Calculated properties

We ran r2SCAN+rVV10 on GaNaTeSe (I212121, #24) and found that its bulk modulus B is 27 GPa.
We ran r²SCAN on In4PbBi3 (I4/mcm) and found that its atomic volume is 30 Å3/atom.
When KPd5 (P6/mmm) is calculated with r²SCAN, the E_form is 0.0 eV per atom.
When TlSeS (C2, #5) is calculated with HSE06, the calculated VBM–CBM gap is 1.4 eV.